{"formula": "SrMgP₃O₂N₅", "sg": "P2₁/c", "case": "C_N, reduced coordinates (0.32, 0.02, 0.7), position 4e", "xc": "r²SCAN with HSE06 band edges", "donor level (+/0) above Ev [eV]": 0.68, "donor level (+/0) below Ec [eV]": 4.94, "acceptor level (0/-) above Ev [eV]": 2.21, "acceptor level (0/-) below Ec [eV]": 3.40}